Formula, System, Method, Remark, Minimum energy thermochemically required for the reaction at 0 K [eV]
the gas-phase ion-pair formation e⁻ + Cu(OH)(dmap) → Cu(dmap)⁺ + OH⁻ + e⁻, dmap: 1-dimethylamino-2-propoxo, B2GP-PLYP-D3(BJ)//ωB97X-D3(BJ), not checked against measurements, 8.62
gas-phase dissociative ionization e⁻ + GaF3(NHMe2) → GaF3 + HNMe2⁺ + 2 e⁻, -, B2GP-PLYP-D3(BJ)//ωB97X-D3(BJ), not checked against measurements, 10.07